We ran r2SCAN+DMFT at 600 K with a fixed double counting on SmMnGa [#62] (double counting: fixed, bands: r2scan, kelvin: 600) and found that its resistivity's change with a tenth of the assumed scattering rate is 0.00 %, its paramagnet's power factor at 600 K by DMFT is 0.0 μW/(cm K²) and its paramagnet's electronic thermal conductivity at 600 K by DMFT is 6.6 W/(m K). We ran r2SCAN+DMFT at 600 K with a fixed double counting on Ta5Fe6GeSb4 [P1] and found that its resistivity's change with a tenth of the assumed scattering rate is 0.00 % and its paramagnet's electronic thermal conductivity at 600 K by DMFT is 0.1 W/(m K). We ran r2SCAN+DMFT at 600 K with a fixed double counting on Fe$_2$MnSi [#225] and found that its resistivity's change with a tenth of the assumed scattering rate is 10 %, its paramagnet's power factor at 600 K by DMFT is 4.5 μW/(cm K²) and its paramagnet's electronic thermal conductivity at 600 K by DMFT is 5.1 W/(m K). When SrLaTiO$_4$ [#107] (double counting: following, bands: r2scan, kelvin: 600) is calculated with r2SCAN+DMFT at 600 K, the resistivity's change with a tenth of the assumed scattering rate is 57 %. We ran r2SCAN+DMFT at 600 K with a fixed double counting on hexagonal Fe$_3$Sn (double counting: fixed, bands: r2scan, kelvin: 600) and found that its resistivity's change with a tenth of the assumed scattering rate is 5 % and its paramagnet's electronic thermal conductivity at 600 K by DMFT is 10.1 W/(m K). We ran r2SCAN+DMFT at 600 K with a fixed double counting on V$_2$Co$_3$Sn$_2$ [#139] and found that its resistivity's change with a tenth of the assumed scattering rate is 52 %. We ran r2SCAN+DMFT at 600 K with a fixed double counting on ScMn$_2$Pd$_9$ [#123] and found that its resistivity's change with a tenth of the assumed scattering rate is 42 % and its paramagnet's electronic thermal conductivity at 600 K by DMFT is 20.3 W/(m K). We ran r2SCAN+DMFT at 600 K with a fixed double counting on CsFe$_4$Te$_4$ [#44] and found that its resistivity's change with a tenth of the assumed scattering rate is 2 %, its paramagnet's power factor at 600 K by DMFT is 0.1 μW/(cm K²) and its paramagnet's electronic thermal conductivity at 600 K by DMFT is 1.5 W/(m K).